Task: estimate the LAK on r²SCAN geometries result for an O atom (bonded to 2 Ga and 1 Zn; 2.64 Å from the defect) at an O vacancy (charge +2; the missing O was bonded to 2 In and 1 Zn; nearest metals Zn at 2.1 Å, In at 2.2 Å, In at 2.4 Å, Ga at 3.1 Å and Ga at 3.4 Å) in a-InGaZnO4 (remark: such values missed their lab check; a learned potential made the glass).
Answer: quadrupole coupling C_Q of ¹⁷O 4.14 MHz

Task: estimate the LAK on r²SCAN geometries result for an O atom (bonded to 2 In and 2 Zn; 2.88 Å from the defect) at an O vacancy holding two H (charge +2; as one H on metal and a hydroxyl; the missing O was bonded to 2 In and 1 Zn; nearest metals Zn at 1.9 Å, In at 2.0 Å, In at 2.3 Å, In at 3.2 Å and In at 3.4 Å) in amorphous In-Zn oxide (In:Zn = 1:1) (remark: such values missed their lab check; a learned potential made the glass).
Answer: quadrupole coupling C_Q of ¹⁷O 2.12 MHz

Q: What does r²SCAN give for an O atom (bonded to 1 In, 1 Ga and 2 Zn; 3.85 Å from the defect) at an O vacancy holding two H (charge +2; as one H on metal and a hydroxyl; the missing O was bonded to 1 In and 3 Zn; nearest metals Zn at 2.0 Å, Zn at 2.0 Å, In at 2.1 Å, Zn at 2.4 Å and Zn at 3.6 Å) in a-In–Ga–Zn–O with cation ratio In:Ga:Zn = 1:1:2 (remark: such values missed their lab check; a learned potential made the glass)?
A: The quadrupole coupling C_Q of ¹⁷O is 2.22 MHz and the field-gradient asymmetry η is 0.68.

Q: What does r²SCAN give for an O atom (bonded to 3 In; to 4 In without the defect; 1.56 Å from the defect) at interstitial H (charge +1; as a hydroxyl; nearest metals Ga at 2.5 Å, In at 2.6 Å, In at 2.6 Å, Zn at 2.8 Å and In at 2.9 Å) in a-In–Ga–Zn–O with cation ratio In:Ga:Zn = 2:1:1 (remark: such values missed their lab check; a learned potential made the glass)?
A: The quadrupole coupling C_Q of ¹⁷O is 2.97 MHz and the field-gradient asymmetry η is 0.73.

Q: What does r²SCAN give for an O atom (bonded to 3 In; 3.46 Å from the defect) at interstitial H (charge +1; as a hydroxyl; nearest metals Zn at 2.3 Å, Zn at 2.4 Å, In at 2.7 Å, In at 2.8 Å and Ga at 2.9 Å) in amorphous In-Ga-Zn oxide (In:Ga:Zn = 4:2:3) (remark: such values missed their lab check; a learned potential made the glass; the structure isn't a minimum in HSE06; includes a lasting rearrangement of the glass)?
A: The quadrupole coupling C_Q of ¹⁷O is 6.44 MHz and the field-gradient asymmetry η is 0.12.

Task: estimate the HSE06 on r²SCAN geometries result for an O atom (bonded to 3 In and 1 Ga; 2.89 Å from the defect) at interstitial H (charge -1; as a hydroxyl; nearest metals In at 2.4 Å, Zn at 2.5 Å, In at 2.5 Å, In at 2.8 Å and In at 2.9 Å) in a-In–Ga–Zn–O with cation ratio In:Ga:Zn = 4:1:1 (remark: such values missed their lab check; a learned potential made the glass; metals trap two of the electrons, and in HSE06 such forms are almost never as stable as charge +1; includes a lasting rearrangement of the glass).
Answer: quadrupole coupling C_Q of ¹⁷O 1.75 MHz

Task: estimate the HSE06 on r²SCAN geometries result for an O atom (bonded to 1 Ga and 3 Zn; 3.34 Å from the defect) at an O vacancy (charge 0; the missing O was bonded to 1 In, 1 Ga and 1 Zn; nearest metals Zn at 1.5 Å, Ga at 1.6 Å, In at 2.5 Å, Ga at 3.1 Å and Ga at 3.1 Å) in a-In–Ga–Zn–O with cation ratio In:Ga:Zn = 1:3:2 (remark: such values missed their lab check; a learned potential made the glass).
Answer: quadrupole coupling C_Q of ¹⁷O -2.95 MHz

Task: estimate the LAK on r²SCAN geometries result for an O atom (bonded to 1 In and 2 Ga; 1.57 Å from the defect) at interstitial H (charge +1; as a hydroxyl; nearest metals Ga at 2.5 Å, Ga at 2.5 Å, In at 2.6 Å, Ga at 2.9 Å and Ga at 3.3 Å) in a-In–Ga–Zn–O with cation ratio In:Ga:Zn = 1:2:1 (remark: such values missed their lab check; a learned potential made the glass; the sign means little, as η is near 1).
Answer: quadrupole coupling C_Q of ¹⁷O 2.88 MHz